First-principles data

ωB97M-V//r²SCAN+rVV10 run on amorphous HfO₂ film surface carrying 6.7 fluorine atoms per nm², reaction Hf(C2H5)* + 3 F* → Hf vacancy + HfF3(C2H5)(g) at a top Hf atom (originally bonded to 5 F and 1 O), A = 1.19 nm² per surface cell (remark: not checked against measurements; one patch of a glass that a learned potential made; the surface is metastable, as it has a lower form) finished: desorption energy of the etch product = 4.49 eV
HSE06-D3(BJ)//r²SCAN+rVV10 run on ScF3(100) at its fivefold site, reaction Sc(OCH3)3* → Sc vacancy + Sc(OCH3)3(g) at a top Sc atom (originally bonded to 5 F), 1.62 nm² cell (remark: not checked against measurements; a state may be metastable; the vacancy's form may be peculiar to r2SCAN+rVV10) finished: desorption energy of the etch product = 5.45 eV
rev-vdW-DF2//r²SCAN+rVV10 run on unmodified (101̄0) surface of B4-type (wurtzite) ZnO, reaction ZnCl2(NH3)* + 2 H* (on O) → Zn vacancy holding 2 H + ZnCl2(NH3)(g) at a top Zn atom (originally bonded to 3 O), A = 1.34 nm² per surface cell (remark: not checked against measurements; a state may be metastable) finished: desorption energy of the etch product = 2.87 eV
HSE06-D3(BJ)//r²SCAN+rVV10 run on β-ZrF₄(100) with one extra ZrF₄ unit, reaction Zr(NH3)* + 4 F* → ZrF4(NH3)(g) at the added Zr atom (originally bonded to 6 F), A = 1.54 nm² per surface cell (remark: not checked against measurements) finished: desorption energy of the etch product = 2.16 eV
ωB97M-V//r²SCAN+rVV10 run on α-AlF₃(011̄2) with a single AlF₃ ad-unit, reaction Al(Me2amd)* + 2 F* → AlF2(Me2amd)(g) (Me2amd = N,N'-dimethylacetamidinate) at the added Al atom (originally bonded to 5 F), A = 1.92 nm² per surface cell (remark: not checked against measurements; a state may be metastable) finished: desorption energy of the etch product = 2.99 eV
r²SCAN+rVV10 run on YF₃ surface with (010) orientation, reaction Y(hfac)2* + F* → Y vacancy + YF(hfac)2(g) at a top Y atom (originally bonded to 8 F), A = 1.66 nm² per surface cell (remark: not checked against measurements; a state may be metastable) finished: desorption energy of the etch product = 5.69 eV
rev-vdW-DF2//r²SCAN+rVV10 run on Cu(111) surface with an adatom, reaction Cu(tfac)2* → Cu(tfac)2(g) (tfac = trifluoroacetylacetonate) at the added Cu atom (originally bonded to 3 Cu), A = 1.37 nm² per surface cell (remark: not checked against measurements; a state may be metastable; crowded by its periodic images) finished: desorption energy of the etch product = 1.34 eV
RPBE//r²SCAN+rVV10 run on amorphous Al2O3 with 7.2 F per nm², reaction Al(HCOO)2* + F* → Al vacancy + AlF(HCOO)2(g) at a top Al atom (originally bonded to 2 O and 2 F), 1.11 nm² cell (remark: not checked against measurements; a state may be metastable; one patch of a glass that a learned potential made; the surface is metastable, as it has a lower form) finished: desorption energy of the etch product = 1.30 eV
r²SCAN+rVV10 run on CuCl2(001), reaction Cu(PMe3)2* + 2 Cl* → Cu vacancy + CuCl2(PMe3)2(g) at a top Cu atom (originally bonded to 4 Cl), 1.67 nm² cell (remark: not checked against measurements; a lower magnetic state may exist; a state may be metastable; a structure isn't fully relaxed; another spin state is close in energy; includes a change of distant moments; its electronic state is in doubt) finished: desorption energy of the etch product = 2.26 eV
r²SCAN+rVV10 run on HfF4(100), reaction Hf(CH3COO)2* + 2 F* → Hf vacancy + HfF2(CH3COO)2(g) at a top Hf atom (originally bonded to 6 F), 1.52 nm² cell (remark: not checked against measurements) finished: desorption energy of the etch product = 5.06 eV
r²SCAN+rVV10 run on amorphous AlOF, reaction Al(PMe3)* + 3 F* → Al vacancy + AlF3(PMe3)(g) at a top Al atom (originally bonded to 4 F and 2 O), surface: rebuilt, cell area: 1.39 nm² (remark: not checked against measurements; a state may be metastable; one site of one small amorphous model) finished: desorption energy of the etch product = 4.91 eV
ωB97M-V//r²SCAN+rVV10 run on HfF4(100), reaction Hf* + 4 F* → Hf vacancy + HfF4(g) at a top Hf atom (originally bonded to 6 F), 1.52 nm² cell (remark: not checked against measurements) finished: desorption energy of the etch product = 3.69 eV
HSE06-D3(BJ)//r²SCAN+rVV10 run on InF₃ surface with (011̄2) orientation, reaction In* + 3 F* → In vacancy + InF3(g) at a top In atom (originally bonded to 6 F), A = 1.17 nm² per surface cell (remark: not checked against measurements) finished: desorption energy of the etch product = 4.87 eV
RPBE//r²SCAN+rVV10 run on bare β-Ga2O3(010), reaction GaCl3(py)2* + 3 H* (on O) → Ga vacancy holding 3 H + GaCl3(py)2(g) (py = pyridine) at a top Ga atom (originally bonded to 3 O), 1.37 nm² cell (remark: not checked against measurements; a state may be metastable; crowded by its periodic images; the surface is metastable, as it has a lower form) finished: desorption energy of the etch product = -0.29 eV
r²SCAN+rVV10 run on MgCl₂ surface with (101̄4) orientation, reaction Mg(acac)2* → Mg vacancy + Mg(acac)2(g) at a top Mg atom (originally bonded to 5 Cl), A = 1.56 nm² per surface cell (remark: not checked against measurements) finished: desorption energy of the etch product = 2.60 eV
r²SCAN+rVV10 run on Rh(111) with an adatom, reaction RhCl2(CO)* → RhCl2(CO)(g) at the added Rh atom (originally bonded to 3 Rh), 1.55 nm² cell (remark: not checked against measurements; a state may be metastable; its electronic state is in doubt; r2SCAN+rVV10's magnetism here may be an artefact) finished: desorption energy of the etch product = 4.53 eV